First-principles data

At the r²SCAN+rVV10 level, PtSe₂ monolayer contacted by ZrSiS shows an energy per unit area to separate the interface into unrelaxed slabs of 0.311 J/m2, a sheet-to-surface distance of 3.14 angstrom, a work function Φ of the contact of 4.88 eV and a vacuum level shift on adding the 2D layer of 0.0974 eV. According to r²SCAN+rVV10, cubic InAs(110) on top of hexagonal BeO(112̄0) has a work per unit area to separate the interface into two free surfaces of 0.222 J/m2, a shortest nearest-neighbour distance across the interface of 2.78 angstrom and an interface dipole Δ of -0.0397 eV. At the r²SCAN+rVV10 level, cubic Rh(100) on top of cubic Ti₂C(100) shows a work per unit area to separate the interface into two free surfaces of 4.85 J/m2, a shortest nearest-neighbour distance across the interface of 2.02 angstrom and a work function of the film minus that of the substrate of 1.30 eV. At the r²SCAN+rVV10 level, P63/mmc Nb2AlC(0001) on R-3m Sb2Te3(0001) (remark: this method failed a lab check: work of separation) shows a work per unit area to separate the interface into two free surfaces of 1.95 J/m2. According to r²SCAN with HSE06 band edges, a LaSi₂ contact on GaSb(110) (remark: this method failed a lab check: a barrier's change between two contacts on one III–V crystal; this method failed a lab check: a barrier's change between two nitrides or other such compounds on Si or Ge) has an E_c − E_F at the interface of 0.317 eV and an E_F − E_v at the interface of 0.220 eV. At the r²SCAN+rVV10 level, Pm-3m TmIn3(111) on P-3m1 BaMg2As2(0001) (remark: this method failed a lab check: work of separation) shows a work per unit area to separate the interface into two free surfaces of 0.895 J/m2. According to r²SCAN, Ir in the Cu matrix (T = 650 K) has an intergranular segregation free energy of -0.122 eV, a solute segregation energy at the strongest trapping site of -0.261 eV and a volume change per dissolved impurity atom of 3.79 Å3. According to r²SCAN+rVV10, Pm-3m LaPd3(110) on P-3m1 CaMg2Sb2(0001) (remark: this method failed a lab check: work of separation) has a work per unit area to separate the interface into two free surfaces of 2.27 J/m2.